AlVScAs [Pmn21, orthorhombic]; DFT (LDA) (remark: doubtful: it includes the strain energy of another functional's geometry); E_form: -0.50 eV/atom
Ti2ZrHfSi2Ge2 [Pm, monoclinic], SL with (m, n) = (1, 1); DFT-PBEsol; E_form: -0.82 eV/atom
Hf3CN [R-3, rhombohedral]; MS2 (remark: doubtful: it includes the strain energy of another functional's geometry); E_form: -1.10 eV/atom
TiSiGe2 [P-4m2, tetragonal], SL with (m, n) = (2, 2); MACE-MPA-0 (machine-learned potential); E_form: 0.30 eV/atom
CoCuAl2 [P4/mmm]; PW91 (remark: doubtful: it includes the strain energy of another functional's geometry); E_form: -0.41 eV/atom
AsSbSe2Te, sheet; PBE+D3(BJ); E_form: -0.04 eV/atom
WMoN2 [P3m1, trigonal], SL with (m, n) = (2, 2); SevenNet-0 (machine-learned potential); E_form: -0.34 eV/atom
NiPtSi2 [Pmc21, orthorhombic]; DFT-PBEsol (remark: doubtful: it includes the strain energy of another functional's geometry); E_form: -0.66 eV/atom
WSeTe, sheet; PET-MAD-S 1.6+D3(BJ) (machine-learned potential); E_form: -0.23 eV/atom
AlGaScBP4 [Pm, monoclinic], SL with (m, n) = (1, 1); PET-OMAD-S (machine-learned potential); E_form: -0.41 eV/atom
Ni2GeSi [Pmc21, orthorhombic]; DFT (LDA) (remark: doubtful: it includes the strain energy of another functional's geometry); E_form: -0.44 eV/atom
NbTaN2 [Pmm2, orthorhombic], SL with (m, n) = (4, 4); MACE-MPA-0 (machine-learned potential); E_form: -0.99 eV/atom
Ag2In5Sn [P4mm]; PET-MAD-S 1.6 (machine-learned potential); E_form: 0.02 eV/atom
SnGe3TeSe2S [Pm], 3 + 3 superlattice; rev-vdW-DF2; E_form: -0.27 eV/atom
Cr4CN3 [Cmmm, orthorhombic]; revTPSS (remark: not the ground state; doubtful: it includes the strain energy of another functional's geometry); E_form: -0.26 eV/atom
InS, sheet; PBE+D3(BJ); E_form: -0.55 eV/atom